First-principles data

formula; symmetry; case; method; result; experiment
IrRu₇; Fm3̄m, no. 225; -; DFT (PBEsol); "Poisson's ratio ν_H in the Hill approximation 0.239; v_L (polycrystal) 6.813 km s⁻¹; transverse wave speed c_T in a polycrystalline solid 3.990 km s⁻¹; Debye temperature derived from elastic moduli 553.9 K"; -
ZnTiO3; P-1; +2% biaxial strain in the (001) plane, other dimensions held; HSEsol; calculated minimum direct band gap 4.920 eV; unstrained ZnTiO3 (R-3): band gap 3.1 eV
Ca3SrO4; Cmmm; -; HSE06 hybrid DFT; calculated bandgap 5.1 eV; -
ordered Zn₀.₅Hg₀.₅S₀.₂₅Se₀.₇₅; P3m1, no. 156; -; LDA+SOC; volume per atom 24 A^3/atom; -